* methylated amorphous SiO2 (a model of SiOCH), with 2.8 Si-CH3 and 1.4 OH per nm², carrying the product of Mo(CO)6 → Mo(CO)5* + CO, H2 adsorbed, in-plane cell area 1.45 nm²: transition-state theory on rev-vdW-DF2//r²SCAN+rVV10 (remark: not checked against measurements; one patch of a glass that a learned potential made; the slab may have a lower form) Arrhenius activation energy for molecular desorption (250 °C) 0.01 eV, log10 k_des (k_des in s⁻¹) for desorption of the intact molecule at 150 °C 12.3, log10 k_des (k_des in s⁻¹) for desorption of the intact molecule at 250 °C 12.4, log10 k_des (k_des in s⁻¹) for desorption of the intact molecule at 350 °C 12.4, log10 k_des (k_des in s⁻¹) for desorption of the intact molecule at 450 °C 12.4
* clean (100) surface of TiN, reaction Ru(cymene)(chd) → Ru(cymene)* + chd* (Ru(cymene)(chd) = (1,3-cyclohexadiene)(p-cymene)ruthenium) at a full inhibitor layer of bis(dimethylamino)dimethylsilane (bound by SiMe2(NMe2)2 → SiC4H12N* + C2H6N*; 1.1 per nm²), lateral cell area 1.78 nm², under 10 Pa of gas: transition-state theory on rev-vdW-DF2//r²SCAN+rVV10 (remark: not checked against measurements; a spectator ligand has slipped on or left its metal; an unconfirmed saddle; other bonds change too; with estimated vibrations) log10(k_rev/s⁻¹) at 250 °C -0.3